Simulation summary

VN (#187), nickel interstitial (Ni(i)) / r2SCAN meta-GGA / partial charge on nickel from Bader analysis -0.06 e / local magnetic moment on Ni 0.13 Bohr magnetons / Ω_rel 14.7 Å3 / closest Ni-N contact 1.76 Å / closest Ni-V contact 2.20 Å
gas-phase dissociative ionization e⁻ + SnCl3(NMe2) → SnCl3 + NMe2⁺ (rearranged) + 2 e⁻ / CCSD(T)//ωB97X-D3(BJ) (remark: not checked against measurements) / E_th (thermochemical, 0 K) 8.38 eV
CuAu-I ordered In0.5Ga0.5As, zinc–vacancy defect pair (Zn(Ga)–V(As)), an ordered alloy, in its lowest form at each charge / DD-r2SCAN (remark: not checked against measurements) / Ω_rel for q = +2 with E_F at the valence-band maximum 22.5 Å3 / relaxation volume for q = +2, E_F at the CBM 54.4 Å3 / sensitivity of the defect formation energy to biaxial tensile strain in the (001) plane, charge state +2, electron chemical potential at the VBM -172 meV/% / minimum strain derivative of the defect formation energy over orientations, uniaxial tension along [100] of the tetragonal cell, charge state +2, Fermi level at the VBM -113 meV/% / upper limit over orientations of the formation energy vs. tensile strain slope, [100] uniaxial stress in the tetragonal setting, charge +2, Fermi energy at the valence band edge -56 meV/%
HCOO adsorbed on Ir(111) precovered with 7.8 CO per nm², 1.03 nm² cell / optB88-vdW//rev-vdW-DF2 (remark: the same calculation in rev-vdW-DF2 missed its lab check on clean surfaces) / ΔE_f (vs. H2O(g), CH4(g), H2(g)) 1.18 eV / adsorption energy relative to that on the clean surface (positive = destabilized) 0.19 eV
gas-phase protonolysis Ti(CH3CH(CH3)O)4 + HI → Ti(CH3CH(CH3)O)3I + CH3CH(CH3)OH / PW6B95-D3(BJ)//ωB97X-D3(BJ) (remark: the same calculation in ωB97M-V missed its lab check on transition metals' reaction enthalpies) / enthalpy change from reactants to products at 298 K -22.4 kJ mol⁻¹
ζ-Nb2O5, cadmium atom occupying a niobium lattice site (Cd(Nb)), with the pure elements as reservoirs / r2SCAN with HSE06 band edges (remark: not checked against measurements) / defect formation energy with E_F halfway between the VBM and CBM 8.76 eV / thermodynamically stable charge state at E_F = E_VBM + E_g/2 -3 e
gaseous Y(NHMe)3, name: tris(methylamido)yttrium / binary-encounter-Bethe (BEB) theory on G0W0 levels//ωB97X-D3(BJ) (remark: not checked against measurements) / total EI cross section (8 eV) 0.00184 Å² / total EI cross section (10 eV) 1.03 Å² / total EI cross section (12 eV) 2.48 Å² / total EI cross section (15 eV) 5.09 Å² / total EI cross section (20 eV) 10.2 Å² / total EI cross section (30 eV) 16.9 Å²
cubic GaP, cadmium–magnesium defect pair (Cd(Ga)–Mg(Ga)), charge -1, spin 1/2, about Cs symmetry, nucleus: P with 4 Ga at 2.35 to 2.37 Å, 3.75 Å from the atom with the most spin, mean of 2 alike / PBEsol on HSE06 geometries / local spin population from Voronoi analysis 0.018 electrons
amorphous InZnO_x (In/Zn = 5/1), O atom (neighbours Zn at 2.05 Å (which has 5 O), In at 2.14 Å (5 O), In at 2.17 Å (6 O), In at 2.17 Å (5 O); 3.39 Å from the defect) at an O vacancy (charge +2; the missing O was bonded to 3 In and 1 Zn; nearest metals Zn at 1.3 Å, In at 2.3 Å, In at 2.4 Å, In at 2.9 Å and Zn at 3.2 Å) / HSE06 ΔSCF on r2SCAN geometries (remark: not checked against measurements; a learned potential made the glass; includes a lasting rearrangement of the glass; without the cell's charged background, about 0.2 eV higher per unit of positive charge) / O 1s core-level binding energy shift relative to the O average in the defect-free film 0.43 eV
a single Zn adatom on monolayer MoTe2 / r2SCAN+rVV10 (remark: this method missed its lab check on barriers) / adatom migration barrier for hopping in the most favorable direction 0.037 eV
tetragonal GeO2, gallium atom occupying a germanium lattice site (Ga(Ge)), charge -1 / PBEsol (partly with r2SCAN force constants) + T-matrix (remark: not checked against measurements; the defect's scattering is probably a little low; a charged defect's resonance can depend on the cell's size) / minimum resonant phonon-scattering frequency, sharp or broad, from the phase shifts δ(ω) 8.5 THz
O vacancy with added H near the interface of amorphous HfO2 on monolayer MoS2, 1.1 Å into the amorphous HfO2 from interface 1 / HSE06+D3(BJ) (remark: one site in one model; the defect moves or rebonds away from this site; includes a wider rearrangement of the stack; the passivant doesn't stay bonded at the defect; a broken-symmetry spin state; not checked against measurements) / dissociation energy for release of a free H atom, defect charge q = 0 in both initial and final states 3.17 eV
the aqueous cleavage of the Si-N bond of Si(OSi(OH)3)(OH)2-NHSiH3 (a cluster model of nitride with silica on it) by two HF, 3 further explicit waters, etchant at 1 mol/L, its parts already together, associative path / LC-ωPBE-D3(BJ)/SMD//B3LYP-D4 (remark: this method missed its lab check; the change with temperature is unreliable; ωB97M-V's Si-N barriers are far below those from measured etch rates) / log10 of the reaction rate per bond in 1/s from the Eyring equation at 80 °C with the preassociated etchant complex at 1 M 5.9
interstitial H at the Al-terminated θ-CuAl2(001)/Ta-terminated WC-type TaN(0001) coincidence interface, one solute atom per 1.08 nm², matched at 3:15 surface cells, rotated by 15°, TaN strained by 0.1% and -3.7% / r2SCAN meta-GGA (remark: not checked against measurements; an idealized interface, with no sites tried inside the TaN; the host has moments that may be an artifact; the conductor would break within itself first; the fracture surfaces are metastable) / fracture-surface segregation energy of an interstitial solute relative to bulk CuAl2, solute on the TaN side (negative if bound) -1.82 eV
fluorinated wurtzite ZnO(10-10), with 11.9 F per nm², surface Zn atom (bonded to 3 F and O, and to O of the adsorbate; 1.3 Å below the adsorbate-free surface's top heavy atom) beside intact adsorbed acetic acid, coverage 0.75 per nm² / r2SCAN ΔSCF on r2SCAN+rVV10 geometries (remark: its lab check passed, but had no case like this; the surface is metastable, as it has a lower form) / Zn 2p3/2 chemical shift referenced to the substrate's own Zn 2p3/2 line 0.49 eV / initial-state term of ΔE_B(Zn 2p3/2) relative to the substrate line -0.45 eV / final-state relaxation term in BE(Zn 2p3/2) − BE(substrate Zn 2p3/2) 0.94 eV
gaseous Co(NH2)(chd), name: amido(1,3-cyclohexadiene)cobalt / binary-encounter-Bethe (BEB) theory on G0W0 levels//ωB97X-D3(BJ) (remark: not checked against measurements; a ground state's spin is unsure) / total EI cross section (50 eV) 20.9 Å² / total EI cross section (70 eV) 22.4 Å² / total EI cross section (100 eV) 22.2 Å² / total EI cross section (200 eV) 18.4 Å² / total EI cross section (500 eV) 11.3 Å² / total EI cross section (1000 eV) 7.02 Å²
zinc blende AlAs, beryllium–hydrogen defect pair (Be(Al)–H(i)), charge 0, C3v symmetry, local vibrational mode: the highest of 5, mainly a stretch of As-H / HSE06 at r2SCAN's lattice / harmonic frequency calculated in the 64-atom host supercell with one k-point 2136 cm-1
amorphous SiO2 with 2.1 OSiMe3 and 2.1 OH per nm², C atom (in C6H10; bonded to 2 C, and to Si of the surface) of reacted 3-hexyne (turned into C7H13 (with CH3 from the slab, on Si)), coverage 0.69 per nm² / r2SCAN on r2SCAN+rVV10 geometries (remark: one small patch, and a learned potential made the glass; the surface is metastable, as it has a lower form; other products may be lower) / Bader charge on C in the ground state -0.64 e / final-state partial charge on C from Bader analysis, including the charge of the core hole -1.46 e / Bader electrons gained by the adsorbate upon core-hole creation (overestimates the charge transfer) 0.39
Ge(100)-(2×1), with one H on each dimer atom, after adsorbing 12.5 O per nm², reaction H2O(g) → O(surface) + H2(g), 1.28 nm² cell / RPA@PBEsol//r2SCAN+rVV10 (remark: r2SCAN+rVV10 missed its lab check on metals; a rebuilt layer, which a real surface needn't reach) / mean reaction energy between zero coverage and this coverage -0.23 eV
cluster of 6 Ag atoms on the bare RuAl(110) surface, lowest form found, unreacted with the surface / DFT (PBEsol) (remark: the same calculation in r2SCAN+rVV10 missed its lab check; a larger cell may hold a lower, longer shape) / energy per atom to break the cluster up completely into isolated adatoms on the surface 0.31 eV / ΔE for detaching one adatom to infinite separation on the surface 0.47 eV / formation energy per atom with respect to bulk metal -0.01 eV / E_b = (E_slab + n E_atom − E_cluster/slab)/n 3.10 eV / E_frag (4 + 2 atoms, fragments adsorbed) 0.64 eV / E_frag (3 + 3 atoms, fragments adsorbed) 0.79 eV
the aqueous oxidation of the Si-P bond of SiH2(OH)-PH2 (a cluster model of phosphorus-doped silicon) by H2O2 with HF, 3 further explicit waters, etchant at 1 mol/L, its parts already together, a second alternative to the lowest path found, multistep oxidation / ωB97M-V/C-PCM//B3LYP-D4 (remark: this method missed its lab check) / overall free-energy barrier ΔG‡ (25 °C, largest climb from the reactants or any earlier minimum) 105.6 kJ mol⁻¹
Si(100)-(2×1):H with one H bonded to each Si of every dimer, band of the skeletal bend at CH bonded to two C and Hf (the 2nd highest in wavenumber of 3 such; 2 modes per cell) at the reacting site after the step Si-H* + Hf(MeCp)2Me(OMe) → Si-Hf(MeCp)2(OMe)* + CH4, 1.2 nm² cell / DFT (PBEsol) (remark: not checked against measurements; the product may have lower forms) / per-cell infrared absorption intensity for light polarized normal to the surface 0.1 km/mol
amorphous In-Ga-Zn-O (In:Ga:Zn = 3:2:1), Zn atom (bonded to 4 O; to 5 O without the defect; 2.47 Å from the defect) at an O vacancy (charge +2; the missing O was bonded to 1 Ga and 3 Zn; nearest metals Zn at 2.4 Å, Zn at 2.5 Å, Zn at 2.6 Å, Ga at 2.7 Å and In at 3.1 Å) / r2SCAN meta-GGA (remark: not checked against measurements; a learned potential made the glass; without the cell's charged background, about 0.2 eV higher per unit of positive charge; with the core hole its sign may differ) / initial-state Zn 1s core-level shift (CLS) from the mean Zn binding energy in the defect-free film -0.01 eV / initial-state Zn 1s core-level binding energy shift relative to the same atom in the defect-free structure 0.30 eV
WSi2 (#139), vanadium atom occupying a silicon lattice site, rich limits set by the pure elements or spontaneous vacancies, ignoring other compounds / optB86b-vdW on r2SCAN geometries (remark: not checked against measurements; may not be converged with the cell's size) / dissolution energy of V from bulk V (W-rich) 1.33 eV / dissolution energy of V from bulk V (Si-rich) 1.79 eV
HfSiO4 (I41/amd), P on Si's site next to a vacancy of Si, charge 0, spin 1/2, about C1 symmetry, nucleus: P with 4 O at 1.54 to 1.55 Å, part of the defect, 4.4 Å from the atom with the most spin / HSE06 hybrid DFT (remark: the isotropic part lacks core polarization) / isotropic ³¹P hyperfine coupling constant -0.25 MHz / axial hyperfine parameter b of phosphorus-31 (with A∥ = a + 2b) 0.43 MHz
polar orthorhombic (Pca21) Hf0.5Zr0.5O2 with Gd on 12.5% of the cation sites and compensating vacancies on 3.12% of the O sites, clamped to the polar phase's (001) plane at 0% biaxial strain, in its own lowest orientation, one quasi-random Hf14Zr14Gd4O62 cell / DFT-LDA (remark: not checked against measurements) / pseudocubic lattice parameter, shortest axis 5.044 Å / middle pseudocubic lattice parameter 5.088 Å / longest pseudocubic axis 5.206 Å
Ga vacancy with added 3 H near the interface of SiO2 on the polar faces of GaN, 3.3 Å into the GaN from interface 1, the Ga face, (0001), of GaN against SiO2 / r2SCAN meta-GGA (remark: one site in one model; a broken-symmetry spin state; not checked against measurements) / binding energy of 3 H relative to free atoms (positive = bound), in charge state +1 before and after 13.72 eV
pristine NiAl(110), ordered monolayer of C6H6O (R-OH → RO* + ½ H2, R = phenyl), 3.46 molecules per nm², 2 per cell / r2SCAN+rVV10 on rev-vdW-DF2 geometries (remark: this kind of calculation missed its lab check; such changes were mostly too negative) / ΔWF upon coating -1.23 eV
atomistic model 2 of the all-amorphous SiO2-on-InGaZnO4 stack, O atom (bonded to 1 H at 0.97 Å, 1 Ga at 1.99 Å, 1 Zn at 2.17 Å and 1 In at 2.20 Å; bonded to the added H; 3.2 Å into the amorphous InGaZnO4 from the interface) at Cu on Ga's site with added H (charge 0; spin moment 1 μB; 3.6 Å into the amorphous InGaZnO4 from the interface) in a stack / HSE06 ΔSCF (remark: atoms' shifts narrowly missed their lab check; one small model of the interface; the mean of any spin-split line; a lower structure may be missing) / O 1s core-level shift with respect to the mean binding energy in the interior of a-InGaZnO4 without the defect 1.85 eV
NH-precovered Mo(110) (9.1 NH per nm²) with adsorbed Mo(C6H6)(CO)3, 1.75 nm² cell / optB88-vdW//rev-vdW-DF2 (remark: the same calculation in rev-vdW-DF2 missed its lab check on clean surfaces; the layer rearranges into a lower form than its reference) / adsorbate binding energy (negative = attractive) -3.49 eV
vapor-phase ligand metathesis of TiH2I2 with SiH4 giving TiH3I and SiH3I / PW6B95-D3(BJ)//ωB97X-D3(BJ) (remark: not checked against measurements) / enthalpy change from reactants to products at 298 K 124.1 kJ mol⁻¹
freestanding (-111)-oriented monoclinic ZrO2 (P21/c) thin film with a thickness of 6 cation layers, bare, doped with 2 Sc for Zr and 1 O vacancy per 44 Å² cell, dopants in the middle layers / r2SCAN on r2SCAN+rVV10 geometries (remark: not checked against measurements) / scandium dissolution energy (bixbyite Sc2O3 in, monoclinic ZrO2 out) 0.741 eV per Sc / magnitude of the dopant-induced change in the vacuum potential step across the slab 0.12 eV